Computed values

## zinc-blende CdTe [F-43m], F on Te's site, charge -1, C2v symmetry, atom: the defect's F, with 2 Cd as neighbours
r2SCAN results
on-site force constant (stiffest axis, with all other atoms held): 7.79 eV/Å²
on-site force constant (middle axis, with all other atoms held): 1.22 eV/Å²
on-site force constant (softest axis, with all other atoms held): 0.48 eV/Å²